PBEsol on r²SCAN+rVV10 geometries predicts that perovskite SrZrO3 with 1 Zn for Zr and 2 Ta for Zr in 8 formula units (lowest arrangement found, stress-free, space group P-1, pseudocubic axes a ≤ b ≤ c) (remark: not checked against measurements) has an average Born effective charge of Sr along the a axis of 2.54 e, an average Born effective charge of Sr along the b axis of 2.50 e, a site-averaged BEC of Sr along c of 2.55 e, an average Born effective charge of Zn along the a axis of 2.74 e, an average Born effective charge of Zn along the b axis of 2.85 e and a site-averaged BEC of Zn along c of 2.83 e.
PBEsol on r²SCAN+rVV10 geometries gives perovskite SrZrO3 with 2 Zr replaced by Hf in a supercell of 8 formula units (one quasi-random atomic arrangement, vanishing stress tensor, symmetry P21/m, pseudo-cubic axes a, b, c from shortest to longest) (remark: not checked against measurements) an average Born effective charge of Sr along the a axis of 2.46 e, an average Born effective charge of Sr along the b axis of 2.52 e, a site-averaged BEC of Sr along c of 2.52 e, an average Born effective charge of Hf along the a axis of 5.71 e, an average Born effective charge of Hf along the b axis of 5.92 e and a site-averaged BEC of Hf along c of 5.81 e.